Simulation summary

According to DFT (r2SCAN), V₃B₂ [P4/mbm] has a shear modulus of 215 GPa and a Young's modulus of 509 GPa. According to DFT (r2SCAN), Fe2VSe3 [Cmcm] has a shear modulus of 34 GPa and a Young's modulus of 91 GPa. At the DFT (r2SCAN) level, Al₂Cu₃Gd [Cmmm] shows a shear modulus of 65 GPa and a Young's modulus of 162 GPa. According to DFT (r2SCAN), BeMgTe₂ [I-42d] has a shear modulus of 23 GPa and a Young's modulus of 60 GPa. According to DFT (r2SCAN), Ta₂Ba₃O₈ [R-3m] has a shear modulus of 28 GPa and a Young's modulus of 74 GPa. According to DFT (r2SCAN), InCl₃ [Cmcm] has a shear modulus of 16 GPa and a Young's modulus of 41 GPa. According to DFT (r2SCAN), InPtLaH₂ [P6₃/mmc] has a shear modulus of 41 GPa and a Young's modulus of 106 GPa. At the r2SCAN+D4 level, BiCd [C2/m] shows a shear modulus of 17 GPa and a Young's modulus of 43 GPa. According to DFT (r2SCAN), Pt₈Co [I4/mmm] has a shear modulus of 87 GPa and a Young's modulus of 235 GPa. At the r2SCAN+rVV10 level, Y2Zn3 [Cmcm] shows a shear modulus of 40 GPa and a Young's modulus of 100 GPa. At the r2SCAN+rVV10 level, PtGeS [Pca2₁] shows a shear modulus of 88 GPa and a Young's modulus of 222 GPa. At the DFT (r2SCAN) level, Pt2Si [P-62m] shows a shear modulus of 32 GPa and a Young's modulus of 92 GPa.